Within PBEsol on HSE06 geometries, the C–La complex (C$_{\mathrm{O}}$–La$_{\mathrm{Hf}}$) in hafnium oxide (HfO$_{2}$) [Pca2$_{1}$] (charge 0, spin 1/2, on the O site with 4 Hf at a mean 2.18 Å, about C1 symmetry, nucleus: Hf with 7 O at 1.99 to 2.61 Å and 1 C at 2.14 Å, 2.14 Å from the atom with the most spin) (remark: the electron may be partly the host's own; the isotropic part lacks core polarization) is found to have an A$_{iso}$(¹⁷⁷Hf) of -14.9 MHz and a ¹⁷⁷Hf anisotropic hyperfine parameter b (A∥ = a + 2b) of 1.00 MHz.